Computed values

crystal & symmetry & functional & electron effective mass m* [m_e] \\
\hline
GeAsSe & Pnna & rev-vdW-DF2 & 0.32 \\